Calculated properties

C6H10Ba2O12S2 (P21/m) | r2SCAN+rVV10 shifted to the HSE06 gap | onset of direct absorption at 1 per μm: 4.81 eV | calculated onset above band gap: 0.03 eV | onset of direct absorption at 10 per μm: 4.82 eV | direct absorption at 589 nm: 0.00 per μm | efficiency of an ideal solar cell 0.5 μm thick by direct absorption: 0.0 %
ZrO(SO4) (Pnma) | r2SCAN shifted to the HSE06 gap | onset of direct absorption at 1 per μm: 5.40 eV | calculated onset above band gap: 0.02 eV | onset of direct absorption at 10 per μm: 5.44 eV | direct absorption at 589 nm: 0.00 per μm | efficiency of an ideal solar cell 0.5 μm thick by direct absorption: 0.0 %
RbYBe2Cl8 (R-3) | r2SCAN+rVV10 shifted to the HSE06 gap | onset of direct absorption at 1 per μm: 5.34 eV | calculated onset above band gap: 0.06 eV | onset of direct absorption at 10 per μm: 6.02 eV | direct absorption at 589 nm: 0.00 per μm | efficiency of an ideal solar cell 0.5 μm thick by direct absorption: 0.0 %
GdBr2F (No. 194) | r2SCAN+rVV10 shifted to the HSE06 gap | onset of direct absorption at 1 per μm: 4.76 eV | calculated onset above band gap: 0.07 eV | onset of direct absorption at 10 per μm: 5.17 eV | direct absorption at 589 nm: 0.00 per μm | efficiency of an ideal solar cell 0.5 μm thick by direct absorption: 0.0 %
BaCa2VF8 (No. 10) | r2SCAN+U shifted to the HSE06 gap | onset of direct absorption at 1 per μm: 4.87 eV | calculated onset above band gap: 1.25 eV | onset of direct absorption at 10 per μm: 9.22 eV | direct absorption at 589 nm: 0.00 per μm | efficiency of an ideal solar cell 0.5 μm thick by direct absorption: 0.0 %
chiolite-type Na5Cr3F14 | r2SCAN+U shifted to the HSE06 gap | onset of direct absorption at 1 per μm: 6.57 eV | calculated onset above band gap: 1.46 eV | onset of direct absorption at 10 per μm: 7.90 eV | direct absorption at 589 nm: 0.00 per μm | efficiency of an ideal solar cell 0.5 μm thick by direct absorption: 0.0 %
SrLa2O4 (No. 62) | r2SCAN shifted to the HSE06 gap | onset of direct absorption at 1 per μm: 5.13 eV | calculated onset above band gap: 0.42 eV | onset of direct absorption at 10 per μm: 5.57 eV | direct absorption at 589 nm: 0.00 per μm | efficiency of an ideal solar cell 0.5 μm thick by direct absorption: 0.0 %
Rb2SrPu3O12 (P-1) | r2SCAN shifted to the HSE06 gap | onset of direct absorption at 1 per μm: 2.81 eV | calculated onset above band gap: 0.08 eV | onset of direct absorption at 10 per μm: 3.61 eV | direct absorption at 589 nm: 0.00 per μm | efficiency of an ideal solar cell 0.5 μm thick by direct absorption: 6.1 %